## Ti2Mo2CN in Imm2, (100) surface plane, 8.4 Å film
GGA-PBE results
density of electronic states g(E) within roughly 0.2 eV on either side of the Fermi level: 0.762 states/eV per atom

## HfZrS2Se2 in Pm
PBE+D3(BJ) results
a-axis length: 5.900 angstrom
b-axis length: 3.670 angstrom
cell parameter along the c axis: 6.359 angstrom